Computed values

formula & functional & remark & ΔE$_{seg}$ (reference: most stable solute site in bulk Ir, negative = segregation favored) [eV] \\
\hline
S diffusion along the Σ5 (001) twist GB in fcc Ir & RPBE & the same calculation in r2SCAN missed its lab check & -1.54 \\